Simulation summary

r2SCAN run on Sc6Ni2In in Immm finished: calculated electronic band gap = 0.00 eV
r2SCAN run on Pb2ZrS4 in Pbam finished: calculated electronic band gap = 1.40 eV
rev-vdW-DF2 run on SeTa3 in P4/nmm, No. 129 finished: calculated electronic band gap = 0.00 eV
G0W0 with spin-orbit coupling run on FO12P3Sr5 in P63/m, No. 176 finished: calculated electronic band gap = 8.54 eV
DD-r2SCANH with spin-orbit coupling run on β-NOTa finished: calculated electronic band gap = 3.24 eV; vs experimental value: band gap = 2.5 eV (approximate value)
r2SCAN run on CoGe6Lu2 in C2/m, No. 12 finished: calculated electronic band gap = 0.00 eV
an optimally tuned hybrid with spin-orbit coupling run on CuGaS4Zn2 in I-42m, No. 121 finished: calculated electronic band gap = 3.10 eV
HSE06 run on ClSbSr2 in I41/amd, No. 141 finished: calculated electronic band gap = 1.50 eV
an optimally tuned hybrid with spin-orbit coupling run on K2O4Zn3 in C2/c, No. 15 finished: calculated electronic band gap = 4.05 eV
HSE06 run on Ge2O7Sc2 in P21/m, No. 11 finished: calculated electronic band gap = 5.47 eV
HSE06 run on MgZnTe2 in P-4m2 finished: calculated electronic band gap = 2.47 eV
HSE06 run on Ge2Se3 in R-3m, No. 166 finished: calculated electronic band gap = 0.00 eV; vs experimental value: Ge2Se3 (amorphous): optical gap = 1.8 eV
HSE06 run on CaGe2O5 in P-1 finished: calculated electronic band gap = 4.71 eV
an optimally tuned hybrid with spin-orbit coupling run on AlAsSeZn in R3m, No. 160 finished: calculated electronic band gap = 2.72 eV
HSE06 run on Ca3FeO6Rh in R-3c, No. 167 finished: calculated electronic band gap = 2.81 eV
r2SCAN run on HgRb2SnTe4 in I-42m, No. 121 finished: calculated electronic band gap = 0.90 eV
r2SCAN+rVV10 run on Bi2Ge3O9 in P63/m, No. 176 finished: calculated electronic band gap = 3.64 eV
HSE06 run on HfMgN2 in R-3m, No. 166 finished: calculated electronic band gap = 2.18 eV
HSE06 run on Ag2GeO3 in P212121, No. 19 finished: calculated electronic band gap = 1.50 eV; vs experimental value: Ag2GeO3 (phase not stated): band gap = 1.8 eV
HSE06 run on CaAl9TiO15(BO3) in P63/m finished: calculated electronic band gap = 4.68 eV
DD-RSH-CAM with spin-orbit coupling run on CdAlSbTe in Pca21 finished: calculated electronic band gap = 1.86 eV
HSE06 run on Mg3CdSe4 in P-43m finished: calculated electronic band gap = 2.99 eV
HSE06 run on La2TiO5 in Pnma finished: calculated electronic band gap = 5.20 eV
HSE06 run on Cd8Te7S in F-43m finished: calculated electronic band gap = 1.30 eV
r2SCAN run on Co3RuY2 in R-3m, No. 166 finished: calculated electronic band gap = 0.00 eV
HSE06 run on ZnSnSbP in Cc finished: calculated electronic band gap = 0.93 eV
PBEsol run on BSc3Sn in Pm-3m, No. 221 finished: calculated electronic band gap = 0.00 eV
GW (G0W0 from r2SCAN) run on Ga2InN3 in Cmc21, No. 36, start: r²SCAN finished: calculated electronic band gap = 2.28 eV
r2SCAN+U run on CaCu2O8V2 in P-1, No. 2 finished: calculated electronic band gap = 2.04 eV
r2SCAN run on Ag5Ba2S6Y in C2/m, No. 12 finished: calculated electronic band gap = 1.63 eV
r2SCAN run on Be2TlZr2 in Cmmm, No. 65 finished: calculated electronic band gap = 0.00 eV
HSE06 run on KNd(CO3)2 in Pmn21 (remark: 4f levels left out) finished: calculated electronic band gap = 6.31 eV